| Compound | Space group | System | Functional | Remark | Result |
|---|---|---|---|---|---|
| breakdown of CCN already adsorbed on Si-terminated NiSi2(111) into CN* and adsorbed C | - | - | rev-vdW-DF2 | this method missed its lab check | activation energy from the adsorbed reactant 2.02 eV |
| alpha-quartz SiO2 | - | C interstitial, spin-polarized, total moment 0 μB at charge state +2 and 1 μB at charge state +1 | r2SCAN | the same atoms are lower as another defect; one charge is never the lowest (negative U) | mass-weighted atomic displacement between the relaxed +2 and +1 charge states 8.60 amu^½ Å; maximum atomic displacement between charge states +2 and +1 1.13 Å |
| gas-phase reaction WOCl4(OH2) → WOCl4 + H2O | - | - | r2SCAN-D4//PBE0-D3(BJ) | this method missed its lab check | BDE at 298 K 57.4 kJ mol⁻¹ |
| Si(001)-(2×1):H with non-rebonded SB steps | - | reaction Si2H6(g) + H* → SiH3* + SiH4(g) (exchange with a surface group; the molecule's Si atom gives one of its own H atoms to the leaving group, and takes the surface's) at a surface Si atom at a step's edge, periodic surface cell, 4.73 nm² | r2SCAN+rVV10 | not checked against measurements | forward reaction barrier from the adsorbed state 1.75 eV; transition-state energy relative to the separated reactants 1.46 eV; reverse activation barrier measured from the adsorbed final state 1.79 eV; ΔE‡_overall, largest rise from any state to a subsequent one, desorption step included 1.75 eV |
| β-Si3N4 | P63/m | Hf on Si's site, in its lowest form at each charge | HSE06 | not checked against measurements | ΔV_rel (q = -1, EF = EV) 13.7 Å3; V_rel (q = -1, EF = CBM) 11.5 Å3 |
| amorphous InGaZnO_x (In/Ga/Zn molar ratio 2/1/2) | - | O atom (neighbours Ga at 1.93 Å (which has 5 O), Zn at 1.98 Å (5 O), Zn at 2.00 Å (4 O), In at 2.13 Å (6 O)), no defects, quench #2, broadening = 1 eV, energy calibrated to expt. ZnO peak | r2SCAN with half a core hole | such values missed their lab check; a learned potential made the glass | photon energy at which the O K-edge absorption cross section first reaches 0.25 Mb 532.42 eV; normalized first moment of the O K-edge XAS spectrum over 528–548 eV 539.18 eV; O K-edge XANES peak energy (peak 1 of 3) 535.2 eV; O K-edge XAS peak position (peak 2 of 3) 537.7 eV; O K-edge absorption peak energy (3rd of 3 peaks) 541.5 eV |
| clean ruthenium (0001) surface | - | inhibitor layer of benzaldehyde (bound by benzaldehyde → C7H5O* + ½ H2), simulation cell cross-section 1.57 nm² | rev-vdW-DF2//r2SCAN+rVV10 | r2SCAN+rVV10 missed its lab check on layers' densities and losses | reaction energy per newly adsorbed molecule as the surface density rises from 0 to 0.6 molecules/nm² -2.87 eV; reaction energy per newly adsorbed molecule as the surface density rises from 0.6 to 1.3 molecules/nm² -2.84 eV; reaction energy per newly adsorbed molecule as the surface density rises from 1.3 to 1.9 molecules/nm² -2.81 eV; reaction energy per newly adsorbed molecule as the surface density rises from 1.9 to 2.5 molecules/nm² -1.20 eV; reaction energy per newly adsorbed molecule as the surface density rises from 2.5 to 3.2 molecules/nm² 0.05 eV |
| gaseous CuMe⁺ | - | doublet, cation of: methylcopper | ωB97X-D3(BJ) | - | energy of zero-point vibrations 0.905 eV; lowest harmonic vibrational wavenumber 364 1/cm; highest normal-mode frequency (harmonic) 3212 1/cm |
| a single Ta adatom at a close-packed step of Mo(110) | - | - | RPBE | the same calculation in r2SCAN+rVV10 missed its lab check on metal adatoms | adatom adsorption energy at the lower step edge, referenced to the isolated atom (negative if bound) -7.151 eV |
| rutile TiO2 | P42/mnm | Mg on Ti's site, charge -2, atom: Ti with 6 O at 1.88 to 2.00 Å, 2.9 Å from the defect | HSE06 ΔSCF on r2SCAN geometries | such values missed their lab check, which had only other elements | Ti 2p core-level shift relative to the perfect crystal -0.20 eV |
| first intermediate in the aqueous cleavage of the Si-N bond of Si(NH2)3-NHSiH3 (a cluster model of silicon nitride) by water | - | 3 further explicit waters, in pure water, associative path; at this point: adduct | ωB97M-V/SMD//B3LYP-D4 | - | WBI of the Si–N bond to the leaving group 0.74; intrinsic atomic orbital (IAO) charge on the Si center 1.73 e; IAO charge q(N) of the leaving atom -1.18 e; bond order (Wiberg) of the new Si–O linkage 0.57 |
| reactant complex of the gas-phase ligand exchange Al(CH3CH(CH3)O)(CH3)2 + AlCl3 → Al(CH3)2Cl + Al(CH3CH(CH3)O)Cl2 | - | multiplicity = 1 | PBE0-D3(BJ)//ωB97X-D3(BJ) | not checked against measurements | H(298 K) − ΣH(free reactants, 298 K) -124.1 kJ mol⁻¹ |
| clean copper (111) surface | - | reaction [C4H9S]* + HfCp(NMe2)3 → NMe2* + [C4H9S]Hf(C5H5)(NMe2)2* (HfCp(NMe2)3 = (cyclopentadienyl)tris(dimethylamido)hafnium) at a full inhibitor layer of diethyl sulfide (bound by Et2S → C4H9S* + ½ H2; 2.7 per nm²), less one molecule per cell,, 1.48 nm² surface unit cell, gas-phase pressure of 10 Pa | transition-state theory on r2SCAN+rVV10 | not checked against measurements; an unconfirmed saddle; with estimated vibrations | log10 A (s⁻¹), reaction from the adsorbed state, 250 °C 12.7; log10 of the first-order rate constant for reaction of the adsorbed species, in s⁻¹, at 250 °C -5.4 |
| TiO2 in the rutile structure with Ti partially replaced by Be and W (1 and 1, respectively, in 8 formula units) | - | most stable arrangement identified, P1 cell fully relaxed at 0 GPa | r2SCAN+rVV10 | not checked against measurements; the rutile cell is partly reconstructed | O character of the VBM 0.97; Ti character of the CBM 0.71; W character of the CBM 0.22; O character of the CBM 0.07 |
| bare bixbyite In2O3(111) | - | reaction In(OCH3)* + CH3OH(g) → In(OCH3)2* + H* (on O) at a top In atom (originally bonded to 5 O), 1.78 nm² cell | r2SCAN+rVV10 | not checked against measurements; a state may be metastable | ligand uptake energy (negative = exothermic) -1.79 eV |
| perovskite SrTiO3/LaAlO3 (111) superlattice | - | 2 and 2 cation planes in turn, stress-free, space group R3 | r2SCAN+rVV10 | not checked against measurements; functionals give different space groups | effective coordination number (ECoN) of La 11.1; Δr_max(La) from the ideal site 0.04 Å; mean Ti–X distance (X = bonded atom) 1.940 Å; minimum first-shell bond length R_min of Ti 1.902 Å; effective coordination number (ECoN) of Ti 5.9; Δr_max(Ti) from the ideal site 0.10 Å |
| first transition state in the aqueous cleavage of the Ti-N bond of Ti(OH)3-NHTi(OH)3 (a cluster model of the oxidised surface of a nitride of Ti) by two HF | - | 3 further explicit waters, etchant at 1 mol/L, its parts already together, a path on which the metal first binds the new group; at this point: Ti-F forms and H transfer | B3LYP-D4/C-PCM | - | Ti–N(leaving group) distance 2.134 Å; magnitude of the imaginary vibrational frequency 80 1/cm; length of the partially formed Ti-F bond 3.114 Å; bond angle between the attacking and departing groups 75 deg |
| RhCl(PF3)2 adsorbed on Rh(111) precovered with 3.8 NH per nm² | - | 1.57 nm² cell | RPBE//rev-vdW-DF2 | the same calculation in rev-vdW-DF2 missed its lab check on clean surfaces; it may split as it lands | adsorption energy, with more negative values meaning stronger binding -1.51 eV; ΔE_ads relative to the clean surface (positive = weaker adsorption) -0.02 eV |
| the gas-phase reaction W(iPr)F5 → WF5 + iPr | - | - | a collision-limit estimate on CCSD(T)//PBE0-D3(BJ) | not checked against measurements | upper bound on log10(k∞/s⁻¹) at 200 °C -0.1; upper bound on log10(k∞/s⁻¹) at 300 °C 3.5; upper bound on log10(k∞/s⁻¹) at 400 °C 5.9 |
| wurtzite GaN | P63mc | Si at the N position, defects of charge -1, no scattering by free electrons or holes, mean over crystal directions | PBEsol (partly with r2SCAN force constants) + T-matrix and Boltzmann transport | the same calculation in r2SCAN missed its lab check on dopants that give free carriers; the defect's scattering is probably a little low; the change in the bonds probably reaches beyond the atoms calculated | 300 K lattice thermal conductivity at a defect density of 1E17 cm-3 224 W/(m·K); lattice thermal conductivity κL (300 K, 1e18 defects/cm³) 221 W/(m·K); kL (300 K, defect conc. 1e19 cm⁻³) 196 W/(m·K); phonon thermal conductivity at 300 K and a defect density of 1 × 10²⁰ cm⁻³ 117 W/(m·K); lattice thermal conductivity (LTC) with 1 × 10^21 defects/cm^3 at T = 300 K 44.9 W/(m·K) |
| T-phase (P42/nmc) ZrO2 (101) film with 5 layers of metal ions and vacuum on both sides | - | orientation given for a 3.6 × 3.6 × 5.2 Å bulk cell, each surface carrying 3 adsorbed HCl per 45 Å² | r2SCAN+rVV10 | the same calculation in HSE06 missed its lab check; sensitive to the arrangement of H; the k-mesh can miss a band edge | ionisation potential from the bulk valence band maximum averaged over the two faces 8.46 eV |
| gas-phase dissociation Co(CO)(NO)(CNMe) → Co(CO)(CNMe) + NO | - | CNMe: methyl isocyanide | PBE0-D3(BJ)//ωB97X-D3(BJ) | not checked against measurements; the double hybrid and the other functionals disagree | 0 K bond dissociation energy 1.79 eV |
| gas-phase dissociation InCl(OiPr) → In(OiPr) + Cl | - | - | CCSD(T)//ωB97X-D3(BJ) | not checked against measurements | 0 K bond dissociation energy 1.95 eV |
| amorphous WO3 surface bearing 4.1 OH groups per square nanometer, a model of the native oxide on W metal | - | reaction C4H9S* → C4H8 + S* + H* at a full inhibitor layer of butanethiol (bound by BuSH + OH* → C4H9S* + H2O; 4.1 per nm²), simulation cell cross-section 1.46 nm² | HSE06-D3(BJ)//r2SCAN+rVV10 | r2SCAN+rVV10 missed its lab check on layers' densities and losses; one patch of a glass that a learned potential made | energy barrier 2.00 eV; ΔE_rxn (adsorbed products) 1.07 eV; reaction energy ΔE, products fully separated 1.63 eV; gaseous product desorption energy 0.56 eV |
| AlN (wurtzite), Ca content 12.5% and Sn content 12.5% of cation sites | - | zero external stress, random alloy modelled by one Al36Ca6Sn6N48 SQS, no domain walls | HSE06 | not checked against measurements | stiffness matrix element C11 311 GPa; stiffness matrix element C12 127 GPa; stiffness matrix element C13 106 GPa; stiffness matrix element C33 286 GPa; stiffness matrix element C44 92 GPa |
| gaseous MnCl(CO)4 | - | name: tetracarbonylchloromanganese | ωB97M-V//ωB97X-D3(BJ) | - | Mn-centred 3d character of the orbital holding the additional electron in the structurally relaxed anion 55 %; C-centred 2p character of the orbital holding the additional electron in the structurally relaxed anion 20 %; O-centred 2p character of the orbital holding the additional electron in the structurally relaxed anion 9 %; Cl-centred 3p character of the orbital holding the additional electron in the structurally relaxed anion 6 %; C-centred 2s character of the orbital holding the additional electron in the structurally relaxed anion 6 %; excess-electron orbital RMS radius (optimised anion) 1.6 Å |
| a-InGaZnO4 (cooling rate 3 K/ps) | - | In atom (with a share of the trapped electrons; neighbours O at 2.12, 2.23, 2.25 and 2.41 Å; nearest metal Zn at 2.58 Å; 1.67 Å from the defect) at an O vacancy (charge 0; the missing O was bonded to 1 In, 1 Ga and 1 Zn; nearest metals In at 1.7 Å, Zn at 2.0 Å, Ga at 2.1 Å, Zn at 2.8 Å and Ga at 3.1 Å) | r2SCAN | such values missed their lab check, which had only other elements; a learned potential made the glass; it may ionize in a larger cell; the sign means little, as η is near 1 | C_Q (e²qQ/h) of ¹¹⁵In -335 MHz; ηQ 0.96 |
| (Y, F) co-substituted perovskite CaTiO3 (1 Y on Ti sites and 1 F on O sites per 8 formula units) | - | zero-stress geometry in P1, lowest-energy atomic arrangement found, axes chosen so that apc ≤ bpc ≤ cpc | r2SCAN+rVV10 | not checked against measurements | a 3.853 Å; lattice constant b 3.858 Å; c-axis lattice constant 3.874 Å; V/f.u. 57.57 Å3; ⟨B–X–B⟩ angle (B = octahedral cation, X = bridging anion) 150.7 deg; maximum absolute deviation of the lattice angles α, β, γ from 90° 1.3 deg |
| reaction CF2(g) → CF(g) + F(g) | - | - | B2GP-PLYP-D3(BJ)//ωB97X-D3(BJ) | not checked against measurements | 0 K bond dissociation energy 5.19 eV |
| Ti | P63/mmc | hafnium on a titanium site at an I2-type (0001) stacking fault | r2SCAN | this method missed its lab check | change in fault energy per 1% of sites, estimated for a dilute random solid solution -0.9 mJ/m² |
| short-circuited WN(0001)/Pca2_1-Hf0.5Zr0.5O2(001)/WN(0001) heterostructure with each electrode terminated by its W plane | - | 8 cation planes thick, ordered alloy, NiAs-type WN strained to fit the film, abrupt single-domain model, polarization counted from cubic fluorite, planes counted from the interface that the polarization points away from | r2SCAN+rVV10 | not checked against measurements; the electrode is strained by up to 7.2% | PDOS of cation plane 1 at the Fermi level 0.032 per eV per cation; PDOS of cation plane 2 at the Fermi level 0.0020 per eV per cation; PDOS of cation plane 3 at the Fermi level 9.1e-05 per eV per cation; PDOS of cation plane 4 at the Fermi level 7.5e-06 per eV per cation; PDOS of cation plane 5 at the Fermi level 4e-05 per eV per cation; PDOS of cation plane 6 at the Fermi level 0.00041 per eV per cation |
| AlN (wurtzite), Mg content 25% and Ti content 25% of cation sites | - | zero external stress, random alloy modelled by one Al24Mg12Ti12N48 SQS, no domain walls | LDA | the same calculation in r2SCAN+rVV10 missed its lab check | piezoelectric modulus d33 25.4 pm/V; piezoelectric modulus d31 -9.1 pm/V; piezoelectric modulus d15 -2.5 pm/V; substrate-clamped piezoelectric response d33,f along c 12.67 pm/V |